DFT-LDA gives ordered Sn₀.₂₅Ge₀.₇₅S (#47) a density of states within about 0.2 eV of the Fermi level of 0.026 states/eV per atom.
vdW-DF-C09 predicts that CuZn₂Ge (#194) has a density of states within about 0.2 eV of the Fermi level of 0.321 states/eV per atom.
DFT-LDA gives Lu₂CS (#166) (with the lattice vectors of Y₂CS) a density of states within about 0.2 eV of the Fermi level of 0.042 states/eV per atom.
DFT-LDA predicts that ZnInBiTe (R3m) has a density of states within about 0.2 eV of the Fermi level of 0.033 states/eV per atom.
DFT (PBEsol) predicts that Sc3CoAg2 (P4/mmm) (+2.25% biaxial strain in the (001) plane) has a density of states within about 0.2 eV of the Fermi level of 0.860 states/eV per atom, a spin polarisation near the Fermi level of -0.71 %, a largest spin moment on one atom of 0.718 μB, a magnetocrystalline anisotropy (positive for an easy axis) of 0.011 meV/atom, a magnetocrystalline anisotropy per volume (positive for an easy axis) of 0.101 MJ/m³ and an orbital moment of the most magnetic element of 0.045 μB.
WC gives YPd₂Al₃ (#191) a density of states within about 0.2 eV of the Fermi level of 0.426 states/eV per atom.
optB88-vdW gives strontium subnitride (#166) (with the lattice vectors of Ca₂N) a density of states within about 0.2 eV of the Fermi level of 0.365 states/eV per atom and a mean Fermi velocity of 4.093 10⁵ m/s.
DFT (PBEsol) gives Ti₃Mo₂C₂N₃ (#160) a density of states within about 0.2 eV of the Fermi level of 0.434 states/eV per atom.
revTPSS predicts that VRu₃ (#194) has a density of states within about 0.2 eV of the Fermi level of 1.365 states/eV per atom.
BLYP gives AuCuIn₂Pb₄ (#156) (with the lattice vectors of AuCuIn₂Sn₄) (remark: doubtful) a density of states within about 0.2 eV of the Fermi level of 0.374 states/eV per atom.
DFT-LDA gives Pb2TeSe6 (C2/m) a density of states within about 0.2 eV of the Fermi level of 0.277 states/eV per atom.
DFT-LDA gives ordered SrAgP₀.₅Sb₀.₅ (#187) (at 1 gigapascals) a density of states within about 0.2 eV of the Fermi level of 0.041 states/eV per atom.
r2SCAN meta-GGA predicts that CaNbS3 (Pm-3m) (on the lattice of SrNbS3) has a density of states within about 0.2 eV of the Fermi level of 0.281 states/eV per atom.
vdW-DF gives IrTi7 (P2/m) a density of states within about 0.2 eV of the Fermi level of 1.608 states/eV per atom.
HSE06 hybrid DFT gives La₄IrRh₃Au₂ (#8) (uniaxial [100] strain of +1.5%) a density of states within about 0.2 eV of the Fermi level of 0.430 states/eV per atom, an energy relative to the unstrained cell of 1.093 meV/atom and a uniaxial stress, positive in tension of 0.934 GPa.
DFT-LDA gives Pt₂Si₃ (#164) a density of states within about 0.2 eV of the Fermi level of 0.432 states/eV per atom.
DFT (PBEsol) predicts that Co₃Ga (#225) has a density of states within about 0.2 eV of the Fermi level of 1.176 states/eV per atom, a mean Fermi velocity of 2.289 10⁵ m/s, a spin polarisation near the Fermi level of -64.95 %, a shear modulus (Hill average) of 68.84 GPa, a Young's modulus (Hill average) of 186.4 GPa and an elastic constant C11 of 244.5 GPa.
DFT (PBEsol) predicts that HfCuIn (P-62m) has a density of states within about 0.2 eV of the Fermi level of 0.352 states/eV per atom.
DFT (PBEsol) predicts that eta-AuSn₄ (#68) (sheared by +6.75% between the [100] and [010] axes) has a density of states within about 0.2 eV of the Fermi level of 0.430 states/eV per atom and a shear stress of 0.631 GPa.
HSE06 hybrid DFT gives Ni₂AgCu₅ (#12) (+1% (010) biaxial strain) a density of states within about 0.2 eV of the Fermi level of 0.249 states/eV per atom, a spin polarisation near the Fermi level of -13.70 % and a largest spin moment on one atom of 0.881 μB.
HSE06 hybrid DFT gives FeCo₂Ga (#225) (at 6 gigapascals) a density of states within about 0.2 eV of the Fermi level of 0.495 states/eV per atom, a spin polarisation near the Fermi level of -48.63 % and a largest spin moment on one atom of 3.058 μB.
vdW-DF-cx predicts that Hf5MoIr4 (P4/mmm) has a density of states within about 0.2 eV of the Fermi level of 0.613 states/eV per atom.
DFT (PBEsol) predicts that Cd3SbBr3 (Pm-3m) (-1.2% biaxial strain in the (111) plane) has a density of states within about 0.2 eV of the Fermi level of 0.173 states/eV per atom, an energy relative to the unstrained cell of 1.599 meV/atom and a mean in-plane stress, positive in tension of -0.703 GPa.
HSE06 hybrid DFT gives CrHf₂Pd (#225) a density of states within about 0.2 eV of the Fermi level of 0.358 states/eV per atom.